Calculated properties

formula	symmetry	method	calculated density [g/cc]	cohesive energy of the solid [eV per atom]
CsKHgSe2	Pmc21	r2SCAN+rVV10	4.99	2.58